Simulation summary

Crystal	Symmetry	Case	Method	Median heat-carrier MFP [nm]	Median group velocity of heat-carrying phonons [km s⁻¹]	Median phonon lifetime (heat-carrying modes) [ps]
copper gallium fluoride CuGaF₆	#148	calculated at 300 K	DFT-r2SCAN	32	3.4	9.0
O₆PdSrTe	#149	calculated at 600 K	DFT-r2SCAN	14	2.7	5.7
barium zinc zirconium sulfide Ba₆Zn₆ZrS₁₄	#140	calculated at 300 K	r2SCAN+rVV10	19	2.4	7.7
BaCF₂O₃Zn	#176	calculated at 300 K	DFT-r2SCAN	12	2.4	4.3
Ca4Bi2Te	I-42d	at 300 K	r2SCAN+rVV10	29	1.9	13
Ba₆Se₅Te	#12	calculated at 300 K	r2SCAN+rVV10	33	1.7	18
chalcopyrite CdGeP₂	-	calculated at 600 K	DFT-r2SCAN	150	2.6	53
stannite CuGaS₄Zn₂	-	calculated at 600 K	DFT-r2SCAN	130	2.9	43
PtGeTe	P213	at 600 K	DFT-r2SCAN	48	2.4	20
post-perovskite CaO₃Sn	-	calculated at 300 K	DFT-r2SCAN	25	3.5	6.1
CaPdF6	P-31c	at 300 K	DFT-r2SCAN	9.6	2.2	4.5
NiBr2	R-3m	at 600 K	r2SCAN+U+rVV10	9.7	2.2	4.1